Simulation summary

clean CoSi2(111) with the surface stacking sequence Si/Co/Si, surface Si atom (bonded to 3 Co and 3 Si, and to O of the adsorbate; 0.1 Å below the adsorbate-free surface's top heavy atom) beside intact adsorbed MeOH, areal coverage of 0.91 per square nanometer
functional: r2SCAN on r2SCAN+rVV10 geometries
atoms-in-molecules (AIM) charge on Si in the ground state: 0.86 e
QTAIM charge of Si in the presence of the core hole, including the hole's charge: 0.01 e

β-Ga2O3 (C2/m) containing Sn_Ga defects at 9.5×10²⁰ cm⁻³ (2.5% of all Ga sites), neutral dopant in a periodic supercell, site coordinated by 6 O, undoped r2SCAN lattice parameters, without SOC
functional: LAK on r2SCAN geometries
remark: the same calculation in HSE06 missed its lab check
Fermi energy measured from the top of the valence band: 4.212 eV
increase in the optical gap ΔEg,opt: 0.970 eV
electron optical mass: 0.428 mₑ
plasma energy Ep without background dielectric screening: 1.75 eV

the aqueous cleavage of the Si-N bond of Si(NH2)2-NH in the ring Si(NH2)2NH(SiH2NH)2 (a cluster model of silicon nitride) by water (helped by H3PO4), 3 further explicit waters, etchant at 1 mol/L, associative path
functional: LC-ωPBE-D3(BJ)/SMD//B3LYP-D4
remark: this method missed its lab check; the change with temperature is unreliable; another path, with a much lower barrier, may be taken instead; ωB97M-V's Si-N barriers are far below those from measured etch rates
log10 k (Eyring, per bond, k in s⁻¹, 80 °C, 1 M etchant): 6.5
log10 k (Eyring, per bond, k in s⁻¹, 160 °C, 1 M etchant): 7.3

W(NtBu)2(NMe2)2 adsorbed on hydroxylated α-Al2O3(0001), with 15.3 bridging OH per nm², associative (non-dissociative) adsorption at 0.73 nm⁻²
functional: r2SCAN+rVV10
q_ads (Bader, net): 0.00 e
adsorption-induced change in vacuum level, ΔE_vac: -0.09 eV

pristine Cu(111), C atom (in C5H5; bonded to H and 2 C) of reacted MgCp2 (split into C5H5Mg (on Cu) and C5H5 (on Cu)), areal coverage of 1.14 per square nanometer
functional: r2SCAN+rVV10
remark: other products may be lower
length of the C–H bond: 1.08 Å
minimum bond distance r_min(C–C): 1.42 Å
maximum bond distance r_max(C–C): 1.43 Å
vertical position with respect to the top non-H surface atom prior to adsorption: 2.2 Å

bare TiN(100) surface, ordered monolayer of the phosphonic acid C2H7O3P (R-PO(OH)2 → RPO3H* + ½ H2, R = ethyl), 1-molecule cell, 3.74 molecules/nm²
functional: rev-vdW-DF2
remark: not checked against measurements
average reaction energy per adsorbate (uncoated surface and gas as reference, negative = favourable): -3.15 eV
area-normalized reaction energy with respect to the uncoated substrate and the vapor (negative values favorable): -11.8 eV/nm²
bare-surface work function Φ0: 3.20 eV

hcp Ru(10-11) with a flat, clean surface, cut with its top layer 0.34 Å above the next, primitive surface cell
functional: r2SCAN + Boltzmann transport
remark: this method missed its lab check
non-specularity 1 − p of electron scattering (0 if specular): 0.520
Δρ·d per surface, thick-film limit, averaged over current directions: 4.69 μΩ cm nm
(ρ − ρ_bulk)·d per surface of a thick film, current parallel to [1-210]: 4.01 μΩ cm nm
(ρ − ρ_bulk)·d per surface of a thick film, current parallel to [10-1-2]: 5.37 μΩ cm nm
fraction of drift momentum lost in electron scattering, 1 - p, before relaxation (0 if specular): 0.524
fully diffuse value of one surface's contribution to (ρ − ρ0)d in a thick film: 9.01 μΩ cm nm

F occupying the oxygen site in amorphous 2:1:2 In-Ga-Zn oxide, O site, d(O–Ga) = 1.78, 1.91 Å and d(O–In) = 2.15 Å in the pristine structure, EF = E_CBM, chemical potentials from ½F2 and ½O2
functional: HSE
remark: a learned potential made the glass; not checked against measurements; one site in one model
formation energy at charge +1: -1.15 eV
formation energy at charge -1: 1.23 eV

bare (100)-oriented silicon surface with asymmetric dimers in a primitive (2×2) pattern, surface Si atom (bonded to H and 3 Si, and to Al of the adsorbate; 0.6 Å below the adsorbate-free surface's top heavy atom) beside reacted AlHMe2 (split into CH4Al (on Si) and CH3 (on Si)), areal coverage of 0.85 per square nanometer
functional: HSE06 ΔSCF on r2SCAN+rVV10 geometries
remark: its lab check passed, but had no case like this; other products may be lower
Si 2p3/2 core ionization energy (relative to the vacuum level of the surface with no adsorbate, calibrated using one experimental peak): 104.64 eV
Si 2p3/2 BE shift from the substrate signal: 0.34 eV

amorphous In-Ga-Zn oxide (In:Ga:Zn = 1:3:2), In atom (with a share of the trapped electrons; neighbours O at 2.20, 2.30 and 2.45 Å; nearest metal Ga at 3.03 Å; 2.65 Å from the defect) at interstitial H (charge -1; as a hydroxyl; nearest metals Zn at 2.4 Å, In at 2.7 Å, In at 2.8 Å, Ga at 2.8 Å and Ga at 3.0 Å)
functional: r²SCAN
remark: a learned potential made the glass; it may ionize in a larger cell; metals trap two of the electrons, and in HSE06 such forms are almost never as stable as charge +1
sphere-projected s population difference for the same atom (defective minus defect-free): 0.38

reaction Al(CH3CH(CH2)CH3)3Cl* + Cu* → Al(CH3CH(CH2)CH3)2Cl* + Cu(CH3CH(CH2)CH3)* on Al-terminated θ-CuAl2(001)
functional: optB88-vdW//rev-vdW-DF2
remark: this method puts whole depositions too far uphill; the surface itself rearranges
ΔrE for separately adsorbed species: -0.25 eV

LaPd2Si2 (space group I4/mmm, tetragonal), DFT-r2SCAN optimised crystal structure
functional: LAK
specific Sharvin conductance, (001) plane: 0.735 ×10¹⁵ S/m²
specific Sharvin conductance, (100) plane: 0.524 ×10¹⁵ S/m²
specific Sharvin conductance, (110) plane: 0.511 ×10¹⁵ S/m²
specific Sharvin conductance, (101) plane: 0.582 ×10¹⁵ S/m²
specific Sharvin conductance, (111) plane: 0.542 ×10¹⁵ S/m²

a-InGaZnO4 with 6.9 OH/nm², reaction O-SiH2(NHtBu)* + H2O → O-SiH2(OH)* + tBuNH2 (co-reactant's ligand exchange; following O-H* + SiH2(NHtBu)2 → O-SiH2(NHtBu)* + tBuNH2; the grafted Si is bonded to one O of the surface), A = 1.16 nm² per surface cell
functional: r2SCAN+rVV10
remark: not checked against measurements; one patch of a glass that a learned potential made
precursor-state adsorption energy before reaction (negative = bound): -0.71 eV
energy of reaction between isolated reactants and isolated products: -0.41 eV
reaction energy to the adsorbed product state, referenced to the separated reactants, before desorption: -1.03 eV
desorption energy of the gas-phase product: 0.61 eV

LaPt (space group Cmcm, orthorhombic)
functional: RPBE + Boltzmann transport
remark: the same calculation in r2SCAN missed its lab check
a-axis electron mean free path at 295 K, ρλ/ρph: 6.83 nm
phonon-limited electron mean free path at 295 K along the b axis, calculated as ρλ divided by the phonon-limited resistivity: 7.20 nm
c-axis electron mean free path at 295 K, ρλ/ρph: 7.06 nm
λe along a (current-weighted, T = 295 K): 7.41 nm
current-weighted electron mean free path along the b axis at 295 K: 7.70 nm
electron mean free path along [001], weighted by contribution to the current, at 295 K: 7.31 nm

CaHg3 (space group P63/mmc, hexagonal), DFT-r2SCAN optimised crystal structure
functional: LAK + Boltzmann transport with a constant relaxation time
remark: the same calculation in r2SCAN missed its lab check on Hall coefficients for a constant mean free path; a component's sign depends on the scattering that is assumed
low-field Hall coefficient R0 for H ∥ a at T = 295 K: -1.50 ×10⁻¹⁰ m³/C
ordinary Hall resistivity per unit field ρH/B at 295 K for weak B along c (negative for electron-like conduction): -0.093 ×10⁻¹⁰ m³/C
orientationally averaged weak-field ordinary Hall coefficient at 295 K: -1.03 ×10⁻¹⁰ m³/C

rutile GeO2 (space group P42/mnm), interstitial Si
functional: r²SCAN
net atomic charge of Si from Bader analysis, defect charge state +4: 3.32 e
net atomic charge of Si from Bader analysis, defect charge state +2: 3.19 e

amorphous Ga-Zn-O with Ga:Zn = 2:1, O atom (neighbours Ga at 1.79 Å (which has 4 O), Ga at 1.85 Å (3 O), Zn at 1.95 Å (4 O); 2.83 Å from the defect) at an O vacancy holding one H (charge 0; as H on metal; the missing O was bonded to 2 Ga and 1 Zn; nearest metals Ga at 1.8 Å, Ga at 2.1 Å, Zn at 2.4 Å, Ga at 3.6 Å and Ga at 3.6 Å)
functional: r²SCAN
remark: not checked against measurements; a learned potential made the glass; it may ionize in a larger cell; this form is never the stable one in HSE06
one-third of the trace of the ¹⁷O hyperfine tensor: -67.6 MHz
¹⁷O hyperfine principal value (smallest in magnitude): -59.7 MHz
oxygen-17 principal hyperfine parameter A of intermediate magnitude: -59.8 MHz
¹⁷O hyperfine coupling Azz (largest-magnitude principal value): -83.4 MHz

gas-phase reaction CH3CHNH → CH3CN + H2
functional: r2SCAN+rVV10//PBE0-D3(BJ)
remark: the same calculation in ωB97M-V missed its lab check on main-group barriers
one-step enthalpy of activation, 298 K: 365.8 kJ mol⁻¹

elementary step MoOI* + * → MoO* + I* on Mo(110)
functional: harmonic transition-state theory on r2SCAN+rVV10//rev-vdW-DF2
remark: the same calculation in rev-vdW-DF2 missed its lab check on barriers
log10 kf(200 °C) in s⁻¹: 8.8
log10 kf(300 °C) in s⁻¹: 9.5
log10 kf(400 °C) in s⁻¹: 9.9
log10 of the site-normalized backward rate constant in s⁻¹ at unit coverages, 300 °C: 11.6

an isolated pair of neutral Na and Ni atoms, lowest electronic state found, relative to the separate atoms
functional: scalar-relativistic Hartree-Fock
remark: not checked against measurements
E_int at R = 1.6 Å: 5.853 eV
E_int at R = 1.8 Å: 3.705 eV
E_int at R = 2 Å: 2.533 eV
E_int at R = 2.2 Å: 1.552 eV

monoclinic (P21/c) Hf0.5Zr0.5O2 with Ti on 18.8% of the cation sites, stress-free, one quasi-random Hf13Zr13Ti6O64 cell
functional: HSE
mean static k value at fixed strain: 21.6
lowest principal low-frequency permittivity at constant strain, electronic plus ionic: 16.6
middle principal static relative permittivity at fixed strain: 21.7
maximum principal static dielectric constant, strain-clamped: 26.4

vacuum-separated HfO2 (001) slab containing 6 cation planes and constructed from the non-centrosymmetric orthorhombic structure (space group Pca2_1), P along [001], 1×2 supercell, 2 each of OH⁻ on the (+) polar surface and H⁺ on the (−) polar surface, Hf-site doping with 1 Be plus 1 O vacancy per 52 Å² supercell, Be in cation layer 1 counted from the (+) surface
functional: one-shot HSE06 on r2SCAN+rVV10 orbitals and geometries
remark: the same calculation in r2SCAN+rVV10 missed its lab check; includes a lasting rearrangement of the host; the doped film is only metastable with the dopants in the middle
segregation energy from the film's middle (negative if favorable): -1.007 eV per Be

lithium- and indium-codoped wurtzite ZnO, with 25% and 25% of cation sites occupied, respectively, zero stress, one Zn24Li12In12O48 special quasirandom structure (SQS)
functional: HSE
remark: this method missed its lab check
computed energy band gap (counting any defect levels): 2.1 eV

the aqueous reaction HF + H16OSi10 (SMILES O[SiH]1[SiH]2[SiH2][SiH]3[SiH2][SiH]([SiH2]2)[SiH2][SiH]1[SiH2]3) → H15FOSi10 (SMILES O[Si]1(F)[SiH]2[SiH2][SiH]3[SiH2][SiH]([SiH2]2)[SiH2][SiH]1[SiH2]3) + H2, undissociated molecules at 1 mol/L in pure water, no explicit solvent
functional: ωB97M-V/C-PCM//B3LYP-D4
remark: checked against only a few measurements
reaction free energy at 25 °C: -111.4 kJ mol⁻¹

low-k OSG hydrolysis in water with NH3 assisting (cluster Si(OH)3-CH3, Si-C bond broken), 3 extra explicit H2O, [etchant] = 1 M, associative pathway
functional: LC-ωPBE-D3(BJ)/SMD//B3LYP-D4
remark: this method missed its lab check
G(reactant complex) − G(separated reactants) at 25 °C: 15.0 kJ mol⁻¹
Gibbs free energy difference ΔG at 25 °C of transition state 1 (Si-O formation accompanied by H transfer) with respect to the sum of the isolated reactants: 67.6 kJ mol⁻¹
free energy ΔG of the reaction intermediate referenced to infinitely separated reactants (adduct, 25 °C): 68.8 kJ mol⁻¹
ΔG‡(TS2) with respect to the separated reactants for Si–C scission with H transfer at 25 °C: 172.9 kJ mol⁻¹
G_rel of the product complex (25 °C, reference: infinitely separated reactants): -69.1 kJ mol⁻¹

NH2/NH-terminated amorphous Si3N4 (4.3 NH2/nm², 4.3 NH/nm²), reaction N-H* + Ru(tmm)(CO)3 → N-Ru(CO)3(tmm·H)* (Ru(tmm)(CO)3 = tricarbonyl(trimethylenemethane)ruthenium) at a full inhibitor layer of trichloro(propyl)silane (bound by Si(nPr)Cl3 + H* → SiC3H7Cl2* + HCl; 2.6 per nm²), less one molecule per cell,, 1.16 nm² surface unit cell, gas-phase pressure of 10 Pa
functional: transition-state theory on HSE06-D3(BJ)//r2SCAN+rVV10
remark: not checked against measurements; from a constrained structure, not a true saddle; its edge-sharing tetrahedra may be unusually reactive; one patch of a glass that a learned potential made; the product can fall back, so it assumes a further step that takes 1 s; the slab has a lower form; the true top may be higher; with estimated vibrations
lg(r_net / s⁻¹) per site, competing pathways excluded, T = 150 °C: -22.8
lg(r_net / s⁻¹) per site, competing pathways excluded, T = 250 °C: -21.0
lg(r_net / s⁻¹) per site, competing pathways excluded, T = 350 °C: -19.8

Mn-substituted polar orthorhombic HfO2 with Mn on 6.25% of cation sites and 3.12% of the O sites vacant to compensate it, zero stress, one Hf30Mn2O62 special quasirandom structure (SQS)
functional: r²SCAN
remark: not checked against measurements
direction-averaged optical permittivity: 4.67

bare Co(0001), dicarbonyl(methylcyclopentadienyl)(nitrosyl)molybdenum adsorbed, 0.84 nm² cell
functional: r2SCAN+rVV10
molecular ΔE_ads (negative for binding): -3.25 eV

TiO2/SnO2 superlattice (rutile phase, (001) stacking), 3:3 cation layers per repeat, no external stress
functional: GGA-PBEsol
remark: not checked against measurements
reaction energy for formation from 0.5 TiO2 (rutile) + 0.5 SnO2 (rutile): 80.6 meV per formula unit

ditungsten nitride (space group I41/amd, tetragonal), vacancies created by randomly removing W atoms, 12.0 defects per 100 lattice sites, i.e. 18% of the W sublattice
functional: r2SCAN on PBEsol geometries
approximate percentage of the projected density of states at EF on W atoms: 92 %
approximate percentage of the projected density of states at EF on N atoms: 8 %

amorphous TiO2 with 4.1 OH per nm², Hf(NO3)4 adsorbed, 1.46 nm² cell
functional: r2SCAN+rVV10
remark: one patch of a glass that a learned potential made
Δμz of the cell on adsorption, with z along the outward normal and positive meaning positive end outward: -0.54 e Å
zero-point energy correction to the adsorption energy: 0.08 eV
harmonic adsorption entropy at 250 °C and 1 bar: -234 J/(mol K)

bare W(110) surface, HfCl4 adsorbed on a full inhibitor layer of 2,2,6,6-tetramethyl-3,5-heptanedione (enol) (bound by Hthd → C11H19O2* + ½ H2; 1.3 per nm²), less one molecule per cell,, A = 1.48 nm² per cell
functional: optB88-vdW//r2SCAN+rVV10
remark: not checked against measurements
molecular ΔE_ads (negative for binding): -2.95 eV